| Compound | Symmetry | Case | Theory | Remark | Result |
|---|---|---|---|---|---|
| the reaction Ta(CH3)3Cl2* → Ta(CH3)2Cl2* + CH3* on Al-terminated Al3Ta(110) precovered with 3.6 CH3CH(CH2)CH3 per nm² | - | 1.4 nm² cell | r2SCAN+rVV10//rev-vdW-DF2 | the same calculation in rev-vdW-DF2 missed its lab check on clean surfaces' barriers; DFT didn't follow the whole path | transition-state energy relative to the adsorbed reactant 1.16 eV; apparent activation energy relative to the gas-phase reactant 0.65 eV |
| bilayer of GaSe-type In2SSe (S-In-In-Se from the bottom) on InSe midway between AbbA BaaB and AbbA CbbC stacking | - | stacking listed bottom to top, anions in uppercase, layers strained to a common in-plane lattice constant | rev-vdW-DF2 | not checked against measurements; sensitive to the choice of valence shells | energy relative to AbbA BaaB stacking 16.51 meV per unit cell; van der Waals gap (distance between facing atomic planes) 3.107 angstrom |
| OZn | - | Li_Zn-Ag_Zn associate, defect charge 0, total spin 1, approximate point group Cs | DFT-HSE06 | - | net spin magnetization summed over all Ag sites 0.59 electrons; net spin magnetization summed over all Li sites 0.00 electrons; net spin magnetization summed over all O sites 1.38 electrons; net spin magnetization summed over all Zn sites 0.04 electrons |
| amorphous SiOCN with 11% H (modelled as Si40O40N18C10H14) | - | reaction Si-O + H2S → Si-SH + H-O of one molecule with one Si-O bond, at one 1.62 Å bond picked as typical, with the attacked Si bonded to 3 O and 1 N, and the leaving O to 2 Si at an angle of 120° to the bond, at the transition state | r2SCAN+rVV10 | the glass is a bond-switching model; the attacked bond doesn't fully break | partial-Hessian imaginary frequency (remaining host atoms fixed) 66 1/cm; leaving-group distance d(Si–O_lg) at the attacked Si 1.76 angstrom; Si···S separation of the attacked centre and the guest molecule's S 2.62 angstrom; r(S_mol···H_transferred) 2.16 angstrom; O(leaving)–H(transferred) distance 1.02 angstrom |
| polar orthorhombic (Pca21) Hf₀.₅Zr₀.₅O₂ with Sc on 12.5% of the cation sites and compensating vacancies on 3.12% of the O sites | - | lattice-matched to the polar phase's (111) plane under +2% biaxial strain, own minimum-energy orientation, cation disorder from a single Hf₁₄Zr₁₄Sc₄O₆₂ SQS | DFT-PBEsol | not checked against measurements; the best-oriented polar phase is strongly distorted | short lattice constant of the pseudocubic cell 5.079 angstrom; intermediate edge length of the pseudocubic cell 5.106 angstrom; largest of the three pseudocubic cell lengths 5.246 angstrom |
| reaction Ru(dmbd)(CO)3* → Ru(CH3C(CH2)C(CH2)CH2)(CO)3* + H* on Ru(10-15) precovered with 1.2 dmbd per nm² | - | 1.69 nm² cell, dmbd: 2,3-dimethylbutadiene | harmonic transition-state theory on rev-vdW-DF2 | this method missed its lab check on clean surfaces' barriers; an adsorbed state may be short-lived; may be too fast, as any rise to the separated fragments isn't counted | log10 of the forward rate constant in s⁻¹ at 200 °C 4.1; log10 of the forward rate constant in s⁻¹ at 300 °C 5.3; log10 of the forward rate constant in s⁻¹ at 400 °C 6.1 |
| an extra H atom in amorphous Ta50Si20N30 | - | in one cell, at the highest saddle of the easiest endless path, with nearby atoms Si 1.88, Ta 1.91, Ta 2.35 Å away, without zero-point energy | PBEsol on rescaled r2SCAN geometries | not checked against measurements; for H in metallic glasses such barriers are mostly above the measured ones; a learned potential made the glass | per-atom activation energy of the permeation coefficient with H₂ gas as the reference state 0.63 eV; energy barrier to diffusion E_diff 0.95 eV |
| a-InGaZnO₄ model prepared by cooling at 270 K/ps | - | O atom (neighbours Ga at 1.84 Å (which has 4 O), In at 2.12 Å (4 O), In at 2.16 Å (5 O)), no defects, quench #7, broadening = 1 eV, energy calibrated to expt. ZnO peak | r2SCAN with a full core hole | such values missed their lab check; a learned potential made the glass | O K-edge absorption onset at a cross section of 0.25 Mb 531.87 eV; center of gravity of the O K-edge absorption from 528 to 548 eV 538.36 eV; O K-edge XANES peak energy (peak 1 of 4) 534.0 eV; E_peak (O K-edge XAS, 2nd of 4 peaks) 537.2 eV; energy of the 3rd of 4 peaks in the O K-edge XAS spectrum 540.5 eV; O K-edge XANES peak energy (peak 4 of 4) 546.4 eV |
| a single Na adatom on monolayer 1T-SnS2 | - | - | DFT-PBEsol | the same calculation in r2SCAN+rVV10 missed its lab check on metal adatoms | E_ads (vs. isolated atom, negative = bound) -2.454 eV |
| O vacancy near the interface of amorphous SiO₂ on monolayer MoS₂ | - | within a-SiO₂, 3.2 Å beyond interface 2, first shell of 2 Si | HISS | one site in one model; one charge is only metastable; the same calculation in HSE06 missed its lab check | (+1/0) charge transition level above the VBM of monolayer MoS₂ -0.96 eV |
| near-interface C vacancy, SiO₂ on the polar faces of 4H SiC, model no. 3 | - | 4H-SiC(0001)/SiO₂, Si face, interface 1, 6.4 Å inside the SiC, site coordination 4 Si | DFT-HSE06 | one site in one model; shallow levels aren't counted | stable charge state at the VBM of 4H-SiC 2 e; thermodynamically stable charge state with the Fermi level at the 4H-SiC CBM -2 e |
| C | Fd-3m | Ge on C's site next to N on C's site, in its lowest form at each charge | DD-r2SCAN | - | Ω_rel for q = -1 with EF at the valence-band maximum 12.9 Å3; relaxation volume for q = -1, EF at the CBM 12.0 Å3; min. slope of formation energy vs. (001) biaxial tensile strain across orientational variants of the defect, q = -1, EF = VBM -790 meV/%; largest (most positive) strain derivative of the formation energy among defect orientations, (001) biaxial tension, charge state -1, Fermi level at the valence band maximum -438 meV/%; lowest slope of formation energy vs. tensile strain among defect orientations, uniaxial stress along [110], charge -1, Fermi level at the valence band maximum -524 meV/%; max ∂E_form/∂ε for [110] uniaxial stress, tension positive, maximum taken over orientations, charge state q = -1, εF = VBM -182 meV/% |